Computed values

Q: What does r²SCAN give for La3Ni2Si3 (Cmcm)?
A: The formation enthalpy is -0.75 eV atom⁻¹.

Q: What does r²SCAN give for BaRh4Sn6 (I-42m)?
A: The formation enthalpy is -0.57 eV atom⁻¹.

Q: What does HSE06 give for monoclinic Ga2SeSTe (Cc)?
A: The formation enthalpy is -0.65 eV atom⁻¹.

Q: What does BEEF-vdW give for tetragonal CoPrGe (P4/nmm) (remark: doubtful: it includes the strain energy of another functional's geometry)?
A: The formation enthalpy is -0.57 eV atom⁻¹.

Task: estimate the vdW-DF-cx result for hexagonal Pd2La2SiAs (P-6m2) (remark: doubtful: it includes the strain energy of another functional's geometry).
Answer: formation enthalpy -1.07 eV atom⁻¹

Task: estimate the r²SCAN result for Rb2HfF6 (P-3m1).
Answer: formation enthalpy -3.75 eV atom⁻¹

Q: What does r²SCAN give for rhombohedral Zr4Hf2Sc (R-3m)?
A: The formation enthalpy is 0.01 eV atom⁻¹.

Task: estimate the GGA-PBEsol result for tetragonal Ni2PtFe (I-4m2).
Answer: formation enthalpy -0.14 eV atom⁻¹

Q: What does HSE06 give for La2YLuO6 (R3)?
A: The formation enthalpy is -3.62 eV atom⁻¹.

Task: estimate the rVV10 result for W4Te3S5 (Pm).
Answer: formation enthalpy -0.48 eV atom⁻¹

Q: What does r²SCAN give for cubic VNb2Ti (F-43m) (remark: doubtful: a missing or small moment may come from starting with too little spin, or none)?
A: The formation enthalpy is 0.09 eV atom⁻¹.

Q: What does r²SCAN+D3(BJ)+SOC give for triclinic HgTeCl (P-1)?
A: The formation enthalpy is -0.51 eV atom⁻¹.

Task: estimate the GGA-PBEsol result for Mg8LaSb6 (R-3).
Answer: formation enthalpy -0.48 eV atom⁻¹

Q: What does AM05 give for MgYGe (I4/mmm)?
A: The formation enthalpy is -0.71 eV atom⁻¹.

Task: estimate the GGA-PBEsol result for cubic Al2Sc6O (Fm-3m).
Answer: formation enthalpy -0.95 eV atom⁻¹

Q: What does r²SCAN give for Co2Ni3 (C2/m)?
A: The formation enthalpy is -0.01 eV atom⁻¹.

Task: estimate the r²SCAN+D3(BJ) result for orthorhombic AlCu2TeSe2 (Cmc21).
Answer: formation enthalpy -0.42 eV atom⁻¹

Q: What does AM05 give for tetragonal In3Mn2 (P4/m) (remark: not the ground state; doubtful: it includes the strain energy of another functional's geometry)?
A: The formation enthalpy is 0.37 eV atom⁻¹.

Q: What does r²SCAN give for monoclinic VLi3O4 (P2/c)?
A: The formation enthalpy is -2.53 eV atom⁻¹.

Q: What does WC give for Bi2GeO5 (Cmc21) (remark: doubtful: it includes the strain energy of another functional's geometry)?
A: The formation enthalpy is -1.46 eV atom⁻¹.

Task: estimate the r²SCAN result for Cs2Ca2PAs (P4mm).
Answer: formation enthalpy -1.03 eV atom⁻¹

Q: What does HSE06 give for orthorhombic In5Rh6La (Cmmm) (remark: doubtful: it includes the strain energy of another functional's geometry)?
A: The formation enthalpy is -0.70 eV atom⁻¹.

Task: estimate the vdW-DF2 result for orthorhombic RhSc3 (Pnma) (remark: doubtful: it includes the strain energy of another functional's geometry).
Answer: formation enthalpy -0.58 eV atom⁻¹

Task: estimate the GGA-PBEsol result for Ta3NbPt5 (Imm2).
Answer: formation enthalpy -0.52 eV atom⁻¹

Task: estimate the HSE06+D3(BJ) result for an isolated sheet of monoclinic W3S4Te2 (Cm) (layer count 1) (remark: doubtful: it includes the strain energy of another functional's geometry).
Answer: formation enthalpy -0.50 eV atom⁻¹

Task: estimate the LDA result for rhombohedral Bi2MgTe4 (R-3m) (remark: doubtful: it includes the strain energy of another functional's geometry).
Answer: formation enthalpy -0.40 eV atom⁻¹

Q: What does BLYP give for orthorhombic TlK2Br3 (Immm) (remark: doubtful: it includes the strain energy of another functional's geometry)?
A: The formation enthalpy is -1.60 eV atom⁻¹.

Q: What does r²SCAN give for orthorhombic Ga5AlMn2 (C222)?
A: The formation enthalpy is -0.08 eV atom⁻¹.

Q: What does GGA-PBEsol give for monoclinic ZnMg2O3 (P2/m)?
A: The formation enthalpy is -2.35 eV atom⁻¹.

Q: What does HSE06+D3(BJ) give for monoclinic Ta2PtSe6 (C2/m) (remark: doubtful: it includes the strain energy of another functional's geometry)?
A: The formation enthalpy is -0.78 eV atom⁻¹.

Task: estimate the optB88-vdW result for trigonal AlBaAsPO8 (P3m1) (remark: doubtful: it includes the strain energy of another functional's geometry).
Answer: formation enthalpy -2.39 eV atom⁻¹

Task: estimate the r²SCAN result for monoclinic BiSc3SeS5 (P21/m).
Answer: formation enthalpy -1.69 eV atom⁻¹